{"formula": "beta-Si3N4", "sg": "P63/m", "case": "Mn on Si's site, charge +1, spin 1, about Cs symmetry, nucleus: N with 2 Si at 1.75 to 1.76 Å and 1 Mn at 1.78 Å, 1.78 Å from the atom with the most spin, mean of 2 alike", "xc": "hybrid DFT (HSE06)", "p-orbital spin population in the atom's PAW sphere [electrons]": 0.003}